Computed values

compound & symmetry & case & theory & remark & result & observed \\
\hline
Sr3S2Se & P-3m1, no. 164 & - & B3LYP & - & calculated direct band gap 4.203 eV & - \\
VGaF3 & Pm-3m & - & hybrid DFT (HSE06) & - & calculated electronic band gap 1.85 eV & - \\
Nb2RuCu & P4/mmm, no. 123 & - & DFT (r2SCAN) & - & density ρ 9.601 g/cc; mean nearest-neighbour distance 2.758 Å; unit-cell parameter a 3.987 Å; unit-cell parameter c 3.813 Å; mean Cu-site bond distance (CN = 12) 2.779 Å & - \\
Y2In & P63/mmc, no. 194 & - & PBEsol+U & - & DOS within ~0.2 eV of EF 1.392 states/eV per atom & - \\
Cu3AlNi2 & P3m1, no. 156 & - & PET-OMat-S (machine-learned potential) & - & G_Hill 56.80 GPa; polycrystalline Young's modulus (Hill) 150.8 GPa; elastic modulus C11 213.6 GPa; elastic modulus C12 114.0 GPa; elastic modulus C13 95.56 GPa; elastic modulus C33 273.0 GPa & - \\
Sc2InYN4 & R3m, no. 160 & - & vdW-DF-cx & - & cell volume per atom 12.4 A^3/atom & - \\
ordered PbGe0.75Sn0.25 & P3m1, no. 156 & - & DFT-PBEsol & - & DOS within ~0.2 eV of EF 0.297 states/eV per atom & - \\
PtAu & Pm-3m, no. 221 & - & hybrid DFT (HSE06) & - & calculated electronic band gap 0.00 eV & Au0.5Pt0.5 (alloy): band gap = 0 eV (metallic, no gap) \\
CuPbAsO4 & P-1, no. 2 & -0.75% (001) biaxial strain & EV93 & - & calculated direct band gap 2.277 eV & - \\
Y2AgCu & P4/mmm, no. 123 & - & DFT (r2SCAN) & - & resistivity–mean free path product in the basal plane 12.30 10⁻¹⁶ Ω m²; c-axis resistivity scaling figure of merit (ρ0λ) 12.03 10⁻¹⁶ Ω m² & - \\
V3Mo & Fm-3m & - & PET-MAD-S 1.6 (machine-learned potential) & - & cell volume per atom 14.0 A^3/atom & - \\
Cd2GeS4 & I-4 & on the lattice of Cd2GeSe4 & RS-DDH & - & calculated electronic band gap 2.72 eV & - \\
Cr2FeAl & Pmmm, no. 47 & - & DFT-PBEsol & doubtful & unit-cell parameter a 2.894 Å; unit cell dimension b 3.874 Å; unit-cell parameter c 4.104 Å; density ρ 6.743 g/cc; mean nearest-neighbour distance 2.418 Å; shortest Al–neighbor distance in the first coordination shell 2.418 Å & - \\
ordered AlP0.4As0.6 & I-4m2, no. 119 & - & DFT-PBEsol & doubtful & electron effective mass m* 0.32 m_0 & - \\
Sr3Ca2ZnN3Cl3 & Cm, no. 8 & - & vdW-DF-cx & - & ΔEf -1.72 eV per atom & - \\
Ni2In3 & P-3m1, no. 164 & -0.8% strain applied along the [11-20] axis & DFT-PBEsol & - & DOS within ~0.2 eV of EF 0.330 states/eV per atom; strain energy 0.379 meV per atom; tension-positive uniaxial stress -0.974 GPa & - \\
ordered Rb0.5K0.5LiSe & P4mm, no. 99 & - & r²SCAN+D3(BJ) & - & ΔEf -1.43 eV per atom & - \\
InGa2N2As & P3m1, no. 156 & - & OFR2 & - & cell volume per atom 16.2 A^3/atom & - \\
ordered In0.25Ga0.75As0.25Sb0.75 & Pm, no. 6 & - & PET-MAD-S 1.6 (machine-learned potential) & - & G_Hill 27.59 GPa; polycrystalline Young's modulus (Hill) 69.70 GPa; largest normal-mode wavenumber at the simulation cell's Brillouin-zone center 224.4 1/cm; VRH Poisson's ratio 0.263; empirically predicted hardness HV 4.166 GPa; isotropic aggregate VP 3.951 km s⁻¹ & - \\
Zn2ScPd2 & C2/m, no. 12 & - & DFT (LDA) & - & cell volume per atom 14.6 A^3/atom & - \\
SrPbCu2O2S2 & P3m1 & - & r²SCAN+rVV10 & - & ΔEf -1.16 eV per atom & - \\
NbRuSi & P-6m2, no. 187 & (10-10) plane strained biaxially by +3%, remaining dimensions unchanged & DFT (r2SCAN) & - & lowest Γ-point phonon frequency excluding acoustic modes (imaginary reported as negative) 111.9 1/cm & - \\
BaIrBr6 & R-3m, no. 166 & - & SevenNet-0 (machine-learned potential) & doubtful: it relaxed to a cell whose proportions differ from the given one's by over 8%; without LO-TO splitting & top zone-centre optical mode 188 1/cm & - \\
PtCdF6 & R-3, no. 148 & - & DFT-PBEsol & without LO-TO splitting & top zone-centre optical mode 603 1/cm & - \\